Calculated properties

We ran r2SCAN with semicore states on an O atom (bonded to 3 In and 1 Ga at 2.02 to 2.29 Å) in am-InGaZnO4 (defect-free, melt-quenched sample 4) (remark: such values missed their lab check; a learned potential made the glass) and found that its ¹⁷O C_Q is -1.35 MHz.